First-principles data

According to revTPSS, VZrS2Se2 (P-3m1, No. 164) (3 GPa) has a net magnetic moment μ of 0.2 μB per atom.
At the PBEsol level, TiCu3 (Pm-3m) (on the lattice of TiPd3) shows a net magnetic moment μ of 0.3 μB per atom.
According to PBEsol, W5Mo4Fe (P4/mmm, No. 123) (using the Nb5Mo4Fe cell parameters) has a net magnetic moment μ of 0.2 μB per atom.
According to r²SCAN, MnSnCl6 (P312) (on the lattice of MgSnCl6) has a net magnetic moment μ of 0.6 μB per atom.